At the PBEsol level, Si: silicon with 1 C and 1 Si added, in charge state +2, structure 5398b2 shows an energy relative to the starting structure of 0.68 eV.